## zinc-blende InP (F-43m), Cr on In's site, net spin 2 μB at charge +1 and 3 μB at charge 0
HISS results
remark: may be a broken-symmetry spin state
ΔQ (+1/0): 2.32 amu^½ Å
ΔR_max between charge states +1 and 0: 0.14 angstrom

## AlN, rhenium at the aluminum position, total magnetic moment 2 μB for q = +2 and 1 μB for q = +1
DD-r2SCAN results
ΔQ (+2/+1): 2.31 amu^½ Å
ΔR_max between charge states +2 and +1: 0.15 angstrom

## O_i near the a-HfO2/a-SiO2 interface, 1.0 Å deep in amorphous HfO2 measured from interface 2, +2 state with 2 Hf and 1 O neighbours, -2 state with 2 Hf and 1 Si neighbours
HSE results
remark: one site in one model; a metastable level; this method missed its lab check; includes rebonding
ΔQ (+2/+1): 4.7 amu^½ Å

## diamond (C), palladium on a lattice site, total magnetic moment 0 μB for q = +2 and 1 μB for q = +1
HSE results
ΔQ (+2/+1): 1.33 amu^½ Å
ΔR_max between charge states +2 and +1: 0.12 angstrom

## HfZrO4 (Pc), oxygen–zirconium divacancy (V_O–V_Zr), at an O site coordinated by 1 Hf and 2 Zr (mean distance 2.11 Å), magnetic moment 1 μB in charge state +1 and 0 μB in charge state 0, metastable configuration in charge state +1
HISS results
ΔQ (+1/0): 3.27 amu^½ Å
ΔR_max between charge states +1 and 0: 0.18 angstrom

## tetragonal SrTiO3 (I4/mcm), platinum at the titanium position, total magnetic moment 1 μB for q = +1 and 0 μB for q = 0
DD-r2SCAN results
remark: depends on the cell's size; may include a distortion of the host itself
ΔQ (+1/0): 1.34 amu^½ Å
ΔR_max between charge states +1 and 0: 0.06 angstrom

## β-Ga2O3, potassium at the gallium position, on Ga bonded to 6 O at 2.00 Å on average, magnetization 1 μB per cell at charge -1 and 0 μB per cell at charge -2
HISS results
remark: one charge is never the lowest (negative U)
ΔQ (-1/-2): 2.62 amu^½ Å
ΔR_max between charge states -1 and -2: 0.19 angstrom

## cubic In2O3, zinc at the indium position, In site surrounded by 6 O atoms averaging 2.19 Å away, m_tot(q = 0) = 1 μB, m_tot(q = -1) = 0 μB, q = 0 not in its ground-state configuration
HSE results
remark: the same atoms are lower as another defect
ΔQ (0/-1): 2.50 amu^½ Å
ΔR_max between charge states 0 and -1: 0.20 angstrom

## wurtzite GaN (P63mc), Mn on Ga's site next to a vacancy of N, net spin 4 μB at charge +3 and 3 μB at charge +2
DD-r2SCAN results
ΔQ (+3/+2): 3.75 amu^½ Å
ΔR_max between charge states +3 and +2: 0.25 angstrom

## 4H-SiC (P63mc), yttrium at the silicon position, quasi-cubic Si site, spin moment 1 μB in charge state 0 and 0 μB in charge state -1
DD-r2SCAN results
ΔQ (0/-1): 1.60 amu^½ Å
ΔR_max between charge states 0 and -1: 0.15 angstrom

## an O vacancy near the interface of Si2N2O on Si(001), 4.0 Å into the amorphous Si2N2O from interface 1, at a site bonded to 2 Si
HSE results
remark: one site in one model; a metastable level; this method missed its lab check
ΔQ (+2/+1): 3.1 amu^½ Å

## interstitial H near the interface of orthorhombic Hf0.5Zr0.5O2(100) on amorphous Al2O3, 6.5 Å into the orthorhombic Hf0.5Zr0.5O2 from interface 1, bonded to 1 O at charge +1, bonded to 1 Hf + 1 Zr at charge -1
HSE results
remark: one site in one model; its depth differs with its charge; this method missed its lab check; includes rebonding
ΔQ (+1/-1): 9.0 amu^½ Å

## alpha-Al2O3 (R-3c), carbon–vacancy defect pair (C_O–V_O), total magnetic moment 1 μB for q = -1 and 0 μB for q = -2, metastable configuration at q = -2
r²SCAN results
ΔQ (-1/-2): 2.05 amu^½ Å
ΔR_max between charge states -1 and -2: 0.27 angstrom

## ZrSiO4 (I41/amd), vacancy of Zr, net spin 0 μB at charge 0 and 1 μB at charge -1, in a metastable form at charge -1
HSE results
remark: one charge is never the lowest (negative U)
ΔQ (0/-1): 4.77 amu^½ Å
ΔR_max between charge states 0 and -1: 0.59 angstrom

## InGaZnO4 (P2/m), fluorine–fluorine defect pair (F_i–F_i), cation-ordered structure, total magnetic moment 1 μB for q = -1 and 0 μB for q = -2, metastable configuration at q = -2
HSE results
remark: one charge is never the lowest (negative U)
ΔQ (-1/-2): 2.88 amu^½ Å
ΔR_max between charge states -1 and -2: 0.20 angstrom

## monoclinic ZrO2 (P21/c), Pt on Zr's site, net spin 1 μB at charge -3 and 0 μB at charge -4, in a metastable form at charge -3
r²SCAN results
remark: it has rearranged away from the named sites; one charge is never the lowest (negative U)
ΔQ (-3/-4): 5.02 amu^½ Å
ΔR_max between charge states -3 and -4: 0.36 angstrom

## bromellite (BeO), fluorine at the oxygen position, total magnetic moment 1 μB for q = -2 and 0 μB for q = -3, metastable configuration at q = -2
DD-r2SCAN results
remark: it has rearranged away from the named sites; one charge is never the lowest (negative U)
ΔQ (-2/-3): 4.68 amu^½ Å
ΔR_max between charge states -2 and -3: 0.86 angstrom

## α-quartz SiO2 (P3221), fluorine–hafnium defect pair (F_O–Hf_Si), total magnetic moment 1 μB for q = 0 and 0 μB for q = -1, metastable configuration at q = -1
DD-r2SCAN results
remark: it has rearranged away from the named sites; one charge is never the lowest (negative U)
ΔQ (0/-1): 5.04 amu^½ Å
ΔR_max between charge states 0 and -1: 0.76 angstrom

## Ge, aluminum–aluminum defect pair (Al_Ge–Al_Ge), total magnetic moment 0 μB for q = 0 and 1 μB for q = -1
HISS results
remark: the pair isn't bound at some charges
ΔQ (0/-1): 1.82 amu^½ Å
ΔR_max between charge states 0 and -1: 0.17 angstrom

## interstitial hydrogen near the interface between GeO2 and Ge(111), site in a-GeO2 at 2.2 Å from interface no. 1, coordinated by 1 O in the +1 state and by 1 O in the -1 state
HSE results
remark: one site in one model; a metastable level; includes a wider rearrangement of the stack; the H stays a proton, with its electrons on the stack's own atoms; this method missed its lab check; includes rebonding
ΔQ (0/-1): 23.8 amu^½ Å

## cubic Y2O3 (Ia-3), Ge on Y's site, on the Y site with 6 O neighbours at a mean 2.28 Å, net spin 0 μB at charge +1 and 1 μB at charge 0
HSE results
remark: one charge is never the lowest (negative U)
ΔQ (+1/0): 4.85 amu^½ Å
ΔR_max between charge states +1 and 0: 0.87 angstrom

## interstitial H near the interface of HfO2 on GaN(0001), 2.5 Å into the GaN from interface 1, the Ga face, (0001), of GaN against HfO2, bonded to 1 N at charge +1, bonded to 3 Ga at charge -1
HSE results
remark: one site in one model; this method missed its lab check; includes rebonding
ΔQ (+1/-1): 4.6 amu^½ Å

## Si, platinum–fluorine defect pair (Pt_Si–F_i), total magnetic moment 0 μB for q = +1 and 1 μB for q = 0, metastable configuration at q = 0
HSE results
remark: it has rearranged away from the named sites
ΔQ (+1/0): 1.78 amu^½ Å
ΔR_max between charge states +1 and 0: 0.10 angstrom

## beta-Si3N4, phosphorus–phosphorus defect pair (P_Si–P_Si), total magnetic moment 1 μB for q = +1 and 0 μB for q = 0, metastable configuration at q = +1
HISS results
remark: it has rearranged away from the named sites; one charge is never the lowest (negative U)
ΔQ (+1/0): 2.18 amu^½ Å
ΔR_max between charge states +1 and 0: 0.36 angstrom

## an As vacancy near the interface of pseudomorphic In0.5Al0.5As on In0.5Ga0.5As(001), 3.7 Å into the In0.5Ga0.5As from interface 1, at a site bonded to 2 Ga + 2 In
HSE results
remark: one site in one model; one charge is only metastable; not converged with the cell's size; this method missed its lab check; includes rebonding
ΔQ (+1/-1): 11.9 amu^½ Å

## near-interfacial C_i defect in the Al2O3-on-4H-SiC(0001) structure, 3.1 Å into a-Al2O3 from interface 1 (Si-face 4H-SiC(0001)/Al2O3), coordinated by 1 Al and 2 O in charge state +2, by 4 Al in charge state -4
HSE results
remark: one site in one model; includes a wider rearrangement of the stack; the defect moves or rebonds away from this site; its depth differs with its charge; this method missed its lab check; includes rebonding
ΔQ (0/-3): 25.4 amu^½ Å

## interstitial O near the interface of amorphous Al2O3 on monolayer MoS2, 2.1 Å into the amorphous Al2O3 from interface 1, bonded to 1 Al + 1 O at charge +2, bonded to 2 Al + 1 H at charge -2
HSE06+D3(BJ) results
remark: one site in one model; the defect moves or rebonds away from this site; this method missed its lab check; includes rebonding
ΔQ (0/-2): 9.9 amu^½ Å

## O_i near the a-HfO2/a-InGa3Zn2O8 interface, 2.5 Å deep in amorphous HfO2 measured from interface 1, +2 state with 2 Hf and 1 O neighbours, -2 state with 3 Hf and 1 Zn neighbours
HSE results
remark: one site in one model; a metastable level; the defect moves or rebonds away from this site; this method missed its lab check; includes rebonding
ΔQ (0/-1): 10.1 amu^½ Å

## monoclinic HfO2 (P21/c), La on Hf's site next to interstitial Cu, net spin 1 μB at charge -1 and 0 μB at charge -2
r²SCAN results
remark: one charge is never the lowest (negative U)
ΔQ (-1/-2): 2.71 amu^½ Å
ΔR_max between charge states -1 and -2: 0.18 angstrom

## CdTe, osmium at the cadmium position, total magnetic moment 0 μB for q = +2 and 1 μB for q = +1
r²SCAN results
ΔQ (+2/+1): 4.96 amu^½ Å
ΔR_max between charge states +2 and +1: 0.16 angstrom

## Si2N2O (Cmc21), copper at the silicon position, total magnetic moment 2 μB for q = -1 and 1 μB for q = -2
DD-r2SCAN results
ΔQ (-1/-2): 1.21 amu^½ Å
ΔR_max between charge states -1 and -2: 0.10 angstrom

## an O vacancy near the interface of amorphous Al2O3 on bixbyite In2O3(001), 4.1 Å into the amorphous Al2O3 from interface 2, at a site bonded to 3 Al
HSE results
remark: one site in one model; one charge is only metastable; a nearby site is lower; a lower state of another sort isn't counted; not converged with the cell's size; a lower structure may be missing; this method missed its lab check; includes rebonding
ΔQ (+2/0): 10.6 amu^½ Å